crystal; symmetry; system; functional; remark; result; observed
Cu8ZrMg3; P3m1; Fe_{Cu} center (site 1 of 4), substituted fraction x = 1/24; r2SCAN+rVV10; -; "near-Fermi-level density of states (DOS, window half-width ≈ 0.4 eV) 0.433 states/eV per atom; spin polarization near E_F -5.22 %; total spin magnetic moment of the cell 3.096 μB; largest local spin magnetic moment μ_spin 2.964 μB"; -
ZnEuSbF; P4/nmm; -; DFT (r2SCAN); doubtful: it includes the strain energy of another functional's geometry; ΔH_f -1.92 eV per atom; -
SnRe3S4Te4; R3m; Se_{S} center (next to 3 Re), substituted fraction x = 1/16; DFT-PBEsol; -; substitution energy 0.39 eV; -
CuC4NH3I; P-1; Ag_{Cu} center, substituted fraction x = 1/4; HSE06+D3(BJ); doubtful: it includes the strain energy of another functional's geometry; substitution energy 0.19 eV; -
NbO2; P21/c; (001) surface, 10.1 Å film; vdW-DF3-opt1; -; VBM depth below vacuum 4.88 eV; -
Cu2NiRh(11-20) surface; R-3m; 7.7-Å-thick slab; DFT-PBEsol; -; surface energy per unit area 2.26 J m⁻²; -
Sc2Ge3S3Te3; R3m; Pb substituting for Sc (3-fold site), 1 in 6; MACE-MPA-0 (machine-learned potential); doubtful: it includes the strain energy of another functional's geometry; substitution energy 2.60 eV; -
NiBa2F6; P-3m1; -; DD-PBE0; -; largest local spin magnetic moment μ_spin 1.819 μB; NiBa2F6 (tetragonal, I4/mmm): ordered moment 1.9 μB (for Ni, 4.2 K)